Simulation summary

Cu₂HfZr₂S₈ in C2/m, #12
functional: DFT-PBEsol
avg. NN distance at the Cu site (5 neighbors): 2.358 Å

CuCrTe2 in Cm
functional: DFT-r2SCAN
remark: not the ground state
avg. NN distance at the Cu site (5 neighbors): 2.606 Å